First-principles data

crystal	symmetry	case	method	remark	result
SiP	P42/m	-	r²SCAN	-	shear modulus G 26 GPa; tensile modulus 62 GPa
SnCaLiCl5	P1, No. 1	-	r2SCAN+rVV10	-	formation energy from the elements -1.96 eV atom⁻¹
Hf2CN2F6	P4/mbm, No. 127	-	r²SCAN	-	calculated electronic band gap 3.78 eV
Cd3I5Cl	P31m, No. 157	-	HSE	-	HSE06 conduction-band complexity factor 5.2; smallest principal electron effective mass (HSE06) 0.53 m_e; maximum eigenvalue of the electron effective mass tensor at the HSE06 level 0.88 m_e; HSE06 minimum direct CB1–CB2 splitting near the CBM 0.20 eV; assured electron complexity factor (HSE06) 1; assured electron density-of-states effective mass (HSE06) 0.34 m_e
RhVB3	Cmcm, No. 63	-	a learned potential, on a structure that the potential relaxed and DFT didn't	-	MLIP-relaxed volume (no DFT relaxation) 8.57 Å^3/atom; ΔEf with both energy and relaxation from an ML potential instead of DFT -0.550 eV atom⁻¹; MLIP energy above competing phases (MLIP-relaxed structure, no DFT relaxation) 39 meV per atom
AgCaO2	Cmce, No. 64	-	r²SCAN	-	net spin moment 0.00 μB per atom
AlGe2P	Pmm2, No. 25	-	HSE	-	calculated minimum vertical gap between the valence and conduction bands 0.73 eV
Cu7S3Cl4	R3, No. 146	-	r²SCAN	-	formation energy from the elements -0.48 eV atom⁻¹
ScSr2LiB4O10	P21/c, No. 14	-	HSE	-	calculated electronic band gap 6.76 eV
NiPtS2Br2	P-3m1	-	r2SCAN+rVV10	the magnetic order is undecided	site magnetic moment (max.) 1.52 μB; saturation magnetization 0.18 T; energy advantage of parallel spin alignment over the best alternative arrangement 0.0 meV per magnetic atom
rutile SnO2	P42/mnm	-	r2SCAN's bands fitted to HSE06's (with spin-orbit coupling)	-	HSE06+SOC band gap of the bands used 2.83 eV
IrLaCa3	P4/mmm, No. 123	wavelength: 633, thickness: 10	GGA-PBEsol	-	b* (yellowness/blueness) 4; C* 5; α_sol (flat surface) 41 %; daylight transmittance at a film thickness of 10 nm 41 %; hyperbolic bandwidth 0.00 eV; difference in reflectivity between polarization directions at a wavelength of 633 nm 7 points
Sc4Se3S2	C2/m	-	r2SCAN+rVV10	-	net spin moment 0.00 μB per atom
NiCs2Se16	P42/nbc, No. 133	-	r2SCAN+rVV10	-	shear modulus G 11 GPa; tensile modulus 27 GPa
FeOHF	R3m, No. 160	-	HSE	-	calculated minimum vertical gap between the valence and conduction bands 3.54 eV
NbSe2	P63/mmc, No. 194	-	GGA-PBEsol	-	shear modulus G 30 GPa; tensile modulus 74 GPa